compound; space group; method; states at Fermi level with spin-orbit coupling [per eV per atom]
La2Pt4GeP3; P-4m2, tetragonal; r2SCAN; 0.35